First-principles data

Formula; Symmetry; Functional; Remark; Result
monoclinic GeSiO4; P21/c, monoclinic; PBE+D3(BJ); -; calculated band-gap energy 2.80 eV
cubic Cs3KF4; Pm-3m, cubic; rSCAN; doubtful: it includes the strain energy of another functional's geometry; excess enthalpy over a mechanical mixture of Fm-3m CsF and Fm-3m KF 42.74 meV atom⁻¹